Calculated properties

According to PBEsol, randomly placed Rh atoms on W sites in W (Im-3m) (12.0 per 100 lattice sites) has a crystallographic density Dx of 18.8 g/cm^3 and a volume change relative to the perfect crystal with the same number of lattice sites (uncertainty at least 0.5 percentage points) of -1.2 %.

At the HSE06 on r2SCAN+rVV10 geometries level, antipolar Pbca Hf₀.₅Zr₀.₅O₂ co-doped with 6.25% La and 6.25% Gd on the cation sublattice and charge-compensated by 3.12% vacancies on the O sublattice (stress-free, one quasi-random Hf14Zr14La2Gd2O62 cell) (remark: not checked against measurements; 4f levels left out) shows a calculated band gap (counting any defect levels) of 5.26 eV.

At the HSE06 level, C on O's site in hexagonal La2O3 (P-3m1) (net spin 0 μB at charge +4 and 1 μB at charge +3, in a metastable form at charge +4) (remark: one charge is never the lowest (negative U); from an extrapolated curve; such barriers missed their lab check, and real ones can be far lower) shows an electron capture barrier Eb (classical, CCD, initial charge state q = +4) of 0.41 eV.

At the r²SCAN level, WC (P-6m2) (WC-type structure, in uniaxial strain normal to (11-20), lateral lattice held) shows an energy relative to the unstrained structure at 18% tensile strain of 519.8 meV per atom, an energy relative to the unstrained structure at 21% tensile strain of 663.3 meV per atom, an energy relative to the unstrained structure at 24% tensile strain of 812.5 meV per atom, an energy relative to the unstrained structure at 27% tensile strain of 964.6 meV per atom, an energy relative to the unstrained structure at 30% tensile strain of 1117.2 meV per atom and an energy relative to the unstrained structure at 33% tensile strain of 1268.4 meV per atom.

At the r2SCAN on HSE06 geometries level, titanium replacing hafnium (TiHf) in polar orthorhombic HfO₂ (No. 29) (charge +2, spin 1, about C1 symmetry) (remark: a lower, rearranged state exists; the electron may be partly the host's own) shows a total hafnium spin population of -0.05 electrons, a total oxygen spin population of 2.10 electrons and a total titanium spin population of -0.05 electrons.

At the HSE06 level, zinc replacing indium adjacent to gallium replacing indium (ZnIn–GaIn) in bixbyite In₂O₃ (charge 0, spin 1/2, on the In site with 6 O at a mean 2.18 Å and the In site with 6 O at a mean 2.19 Å, about C1 symmetry) (remark: a lower, rearranged state exists) shows a total gallium spin population of -0.01 electrons, a total indium spin population of -0.02 electrons, a total oxygen spin population of 1.02 electrons and a total zinc spin population of 0.00 electrons.

At the r²SCAN level, a Ga atom (bonded to 4 O; 3.92 Å from the defect) at an O vacancy (charge 0; the missing O was bonded to 2 Ga and 2 Zn; nearest metals Ga at 1.5 Å, Zn at 1.6 Å, Zn at 2.3 Å, Ga at 2.7 Å and Ga at 3.5 Å) in amorphous multicomponent oxide with In, Ga and Zn cations in a mole ratio of 1:3:6 (remark: such values missed their lab check; a learned potential made the glass) shows a ⁷¹Ga quadrupolar coupling constant C_Q of 20.1 MHz and an asymmetry parameter η of the electric field gradient tensor of 0.28.

According to LAK on r2SCAN geometries, an In atom (bonded to 6 O at 2.07 to 2.27 Å) in amorphous InGaZnO₄ quenched at 3 K/ps (defect-free, quenched sample 6) (remark: such values missed their lab check, which had only other elements; a learned potential made the glass; the sign means little, as η is near 1) has a ¹¹⁵In NMR quadrupolar coupling parameter C_Q of 94 MHz.

At the rev-vdW-DF2 level, a single Ge adatom on Ge(100)-(2×1), with one H on each dimer atom (remark: not checked against measurements) shows an adatom binding energy relative to the free atom (negative = bound) of -2.699 eV.

At the ωB97M-V/C-PCM//B3LYP-D4 level, the aqueous oxidation of the Ge-Si bond of Ge(OH)2-Si on an edge of a ten-atom cage cut from silicon and capped with H, as on a (100) face, with Si elsewhere (a cluster model of SiGe) by peracetic acid (3 further explicit waters, etchant at 1 mol/L, multistep oxidation) (remark: this method missed its lab check; the change with temperature is unreliable; ωB97M-V's barriers for Ge and SiGe are far above those from measured etch rates) shows a log10 of the reaction rate per bond in 1/s from the Eyring equation at 80 °C with 1 M etchant of -4.2.

According to harmonic transition-state theory on rev-vdW-DF2, the reaction Co(CH3CH(CH2)CH3)(tmeda)Cl* → Co(tmeda)Cl* + CH3CH(CH2)CH3* on Al/Co-terminated CoAl(110) (tmeda: tetramethylethylenediamine) (remark: this method missed its lab check on barriers; a bond is so stretched that an adsorbate may be little more than its pieces; no saddle was found on the path; further bonds break past the saddle) has a log10 k_fwd (s⁻¹) at 200 °C of 12.4, a log10 k_fwd (s⁻¹) at 300 °C of 12.5 and a log10 k_fwd (s⁻¹) at 400 °C of 12.7.

At the RPBE at r2SCAN's lattice level, Sc on Si's site next to Si on C's site in 4H-SiC (P63mc) (4H polytype, charge +3, Cs symmetry, local vibrational mode: the 3rd highest of 3, mostly of atoms other than the defect's Si, in a phonon gap) (remark: its lab check passed, but had no case like this) shows a harmonic wavenumber of 639 cm⁻¹.